r²SCAN+rVV10 predicts that BaSnO3(110) on an InGaAs2(112) [zincblende (110)] substrate, lattice match 3 has a work of separation of 1.31 J m-2, a shortest interatomic distance across the interface of 1.93 angstrom and an interface dipole potential step ΔV of -0.582 eV. r²SCAN+rVV10 predicts that NbRuSb(110) on a CdSiAs2(101) substrate has a work of separation of 1.49 J m-2, a shortest interatomic distance across the interface of 2.47 angstrom and an interface dipole potential step ΔV of -0.251 eV.